orthorhombic Ru2RhNiAl4 (Pmm2) (uniaxial strain ε = -3% along [100]) was studied in PBEsol, where its energy relative to the unstrained cell equals 10.37 meV/atom and its uniaxial stress, positive in tension equals -8.627 GPa.
SO2 (P212121) (+4.5% shear strain between [001] and [010]) was studied in r2SCAN+D4, where its energy relative to the unstrained cell equals 0.973 meV/atom and its shear stress equals 0.408 GPa.
Within rVV10, Bi2Sb2SSeTe4 (Cm) (+2% uniaxial strain along [001]) is found to have an energy relative to the unstrained cell of 1.906 meV/atom and a uniaxial stress, positive in tension of 0.951 GPa.
Within PET-MAD-S 1.6 (machine-learned potential), cubic ScCu4Cd (F-43m) ((110) plane strained biaxially by +2.4%) is found to have an energy relative to the unstrained cell of 9.610 meV/atom and a mean in-plane stress, positive in tension of 4.383 GPa.
monoclinic Cu4SnSiS6 (Cm) ((001) plane strained biaxially by -1.2%) was studied in r2SCAN, where its energy relative to the unstrained cell equals 2.553 meV/atom and its mean in-plane stress, positive in tension equals -1.840 GPa.
B3N2P (Imm2) (+3.6% biaxial strain in the (100) plane) was studied in BLYP, where its energy relative to the unstrained cell equals 40.07 meV/atom and its mean in-plane stress, positive in tension equals 20.42 GPa.
Within rVV10, orthorhombic LaBrI2 (Cmcm) ((010) plane strained biaxially by +1.5%) is found to have an energy relative to the unstrained cell of 3.272 meV/atom and a mean in-plane stress, positive in tension of 0.913 GPa.
Within PET-OMAD-S (machine-learned potential), Y2C electride ((0001) plane strained biaxially by +0.8%) is found to have an energy relative to the unstrained cell of 1.384 meV/atom and a mean in-plane stress, positive in tension of 1.233 GPa.
Within EAM (force field), L21 Co2FeAl (uniaxial strain ε = +0.75% along [111]) is found to have an energy relative to the unstrained cell of 0.512 meV/atom and a uniaxial stress, positive in tension of 1.772 GPa.
1T-HfSe2 (P-3m1) ((0001) plane strained biaxially by -1.2%) was studied in rVV10, where its energy relative to the unstrained cell equals 3.109 meV/atom and its mean in-plane stress, positive in tension equals -1.642 GPa.
Within MACE-MPA-0 (machine-learned potential), cubic SiN2 (Pa-3) ((001) plane strained biaxially by -2.4%) is found to have an energy relative to the unstrained cell of 20.13 meV/atom and a mean in-plane stress, positive in tension of -19.94 GPa.
hexagonal MoN2 (P-6m2) ((0001) plane strained biaxially by -3%) was studied in rVV10, where its energy relative to the unstrained cell equals 35.44 meV/atom and its mean in-plane stress, positive in tension equals -20.07 GPa.
TiF (R-3m) (+2% biaxial strain in the (0001) plane) was studied in rVV10, where its energy relative to the unstrained cell equals 7.511 meV/atom and its mean in-plane stress, positive in tension equals 4.504 GPa.
rhombohedral RbLaIn2Cl6 (R3) (ε_biax = +1.6% in the (10-10) plane, all other strains zero) was studied in r2SCAN, where its energy relative to the unstrained cell equals 1.117 meV/atom and its mean in-plane stress, positive in tension equals 0.296 GPa.
trigonal Mo4S3SeTe4 (P3m1) ((0001) plane strained biaxially by -0.8%) was studied in rVV10, where its energy relative to the unstrained cell equals 1.691 meV/atom and its mean in-plane stress, positive in tension equals -1.520 GPa.
trigonal BaSi2 ([0001]–[1-100] shear strain: +5.4%) was studied in PET-MAD-S 1.6 (machine-learned potential), where its energy relative to the unstrained cell equals 11.38 meV/atom and its shear stress equals 2.539 GPa.
Within PBEsol, rhombohedral Ca3SiO5 (R3m) (+1% uniaxial strain along [0001]) is found to have an energy relative to the unstrained cell of 0.590 meV/atom and a uniaxial stress, positive in tension of 1.400 GPa.
Within PBEsol, stannite Cu2ZnGeSe4 ((001) plane strained biaxially by +1%) is found to have an energy relative to the unstrained cell of 1.020 meV/atom and a mean in-plane stress, positive in tension of 0.757 GPa.
Within MACE-MPA-0+D3(BJ) (machine-learned potential), InSbS4 (P2/m) (-1% uniaxial strain along [010]) (remark: doubtful: it relaxed to a cell whose proportions differ from the given one's by over 8%) is found to have an energy relative to the unstrained cell of 0.672 meV/atom and a uniaxial stress, positive in tension of -0.998 GPa.
Within r2SCAN+D4, orthorhombic BeHgZnS3 (Imm2) ((100) plane strained biaxially by +0.75%) is found to have an energy relative to the unstrained cell of 1.003 meV/atom and a mean in-plane stress, positive in tension of 1.103 GPa.
rhombohedral Sb2Te3 (uniaxial strain ε = +1.6% along [1-100]) was studied in optB88-vdW, where its energy relative to the unstrained cell equals 1.234 meV/atom and its uniaxial stress, positive in tension equals 0.750 GPa.
Within SevenNet-l3i5 (machine-learned potential), tetragonal BeTe (P42/mnm) (uniaxial strain ε = +2% along [110]) is found to have an energy relative to the unstrained cell of 0.971 meV/atom and a uniaxial stress, positive in tension of 0.660 GPa.
Within PBEsol, rhombohedral InGaZnO4 (R3m) ((0001) plane strained biaxially by -2%) is found to have an energy relative to the unstrained cell of 8.699 meV/atom and a mean in-plane stress, positive in tension of -6.005 GPa.
Within PET-MAD-S 1.6 (machine-learned potential), stannite CuZn2InS4 (uniaxial strain ε = +1.6% along [110]) is found to have an energy relative to the unstrained cell of 1.201 meV/atom and a uniaxial stress, positive in tension of 1.181 GPa.